DFT results

Task: estimate the r2SCAN+rVV10 result for LaNb(PO4)2(SO4) (Cc).
Answer: density 3.23 g/cm³, energy above competing phases 77 meV/atom and cohesive energy 5.80 eV/atom

Q: What does DFT (r2SCAN) give for Ca2AlGe2 (Ibam)?
A: The density is 3.35 g/cm³, the energy above competing phases is 115 meV/atom, the cohesive energy is 3.64 eV/atom and the states at Fermi level is 0.69 per eV per atom.

Task: estimate the r2SCAN+rVV10 result for Nd6OsTe2 (P-62m).
Answer: energy of formation -0.81 eV/atom

Q: What does DFT (r2SCAN) give for MgZr2N (R-3m)?
A: The bulk modulus is 97 GPa.

Task: estimate the DFT (r2SCAN) result for the (110) surface of TiFeSb (F-43m) (slab: large).
Answer: adsorption energy of S by r2SCAN -2.98 eV

Task: estimate the DFT (r2SCAN) result for TiTaRe2(210) (Fm-3m).
Answer: work function 4.22 eV

Q: What does DFT (r2SCAN) give for RbZn4(BO3)3 (P2/c)?
A: The theoretical band gap is 3.44 eV.

Task: estimate the DFT (r2SCAN) result for Li4TiO4 (Cmcm).
Answer: energy of formation -2.58 eV/atom

Task: estimate the DFT (r2SCAN) result for Hf8CN4 (R-3m).
Answer: surface energy of the lowest termination of the easiest face at the N-rich limit 1.83 J/m² and work function of the lowest termination of the easiest face at the N-rich limit 3.48 eV

Task: estimate the DFT (r2SCAN) result for CaPtP (Pmc21).
Answer: energy of formation -1.29 eV/atom

Task: estimate the DFT (PBEsol) result for zinc-blende CdSe.
Answer: energy of formation -0.57 eV/atom
When CdSe (α, P63mc) is measured, the formation enthalpy is -142.6 kJ/mol (298.15 K, Knudsen/torsion effusion).

Q: What does DFT (r2SCAN) give for Mg36CoIr17 (P4/mmm)?
A: The largest atomic moment is 1.49 μB, the magnetisation is 0.00 T, the size of the spin polarisation at Fermi level is 0.00 % and the lead of parallel spins over the best other order is -129 meV per magnetic atom.

Task: estimate the DFT (r2SCAN) result for Ni5GaAl2 (Cmmm).
Answer: volume 11.4 Å³/atom

Q: What does DFT (r2SCAN) give for NbRuB (Pmma)?
A: The shear modulus is 146 GPa and the Young's modulus is 375 GPa.

Task: estimate the DFT (r2SCAN) result for Pu2Pt3 (Fdd2).
Answer: largest atomic moment 4.76 μB, magnetisation 1.15 T, size of the spin polarisation at Fermi level 52 % and lead of parallel spins over the best other order 4 meV per magnetic atom

Q: What does DFT (r2SCAN) give for Mg5Rh2 (P6_3/mmc)?
A: The shear modulus is 34 GPa and the Young's modulus is 89 GPa.

Task: estimate the r2SCAN+rVV10 result for chalcopyrite CdSnAs2 (I-42d).
Answer: elongation of the equilibrium shape 1.02, flatness of the equilibrium shape 1, mean surface energy of the equilibrium shape 0.714 J/m², formation energy of a 5 nm particle -0.026 eV per atom and sphericity of the equilibrium shape 0.97

Task: estimate the r2SCANh result for LiCu15Ga16Te16S16 (P1).
Answer: energy of formation -0.57 eV/atom

Q: What does r2SCAN+rVV10 give for BaCdSe2(001) (Pnma)?
A: The surface energy is 0.64 J/m2.

Q: What does DFT (r2SCAN) give for CuInSeS (I2_12_12_1)?
A: The electronic permittivity by r2SCAN is 10.74.

Q: What does r2SCAN+rVV10 give for ZrSe2 (R-3m)?
A: The volume is 28.2 Å³/atom.

Q: What does r2SCAN+rVV10 give for SrY2Si3O10(100) (P-1)?
A: The semilocal ionisation energy is 7.99 eV and the semilocal electron affinity is 2.28 eV.

Q: What does DFT (r2SCAN) give for Sr2Zn2As3 (C2/m)?
A: The shear modulus is 37 GPa and the Young's modulus is 90 GPa.

Q: What does DFT (r2SCAN) give for Co6Ge2Si(100) (Amm2)?
A: The surface energy is 1.70 J/m2.